Calculated properties

4H-SiC (P63mc), B on C's site next to interstitial C, 4H polytype, charge -1, Cs symmetry / r2SCAN / carbon–boron bond distance in the defect center 1.444 angstrom / total magnetic moment (spin contribution) 0 μB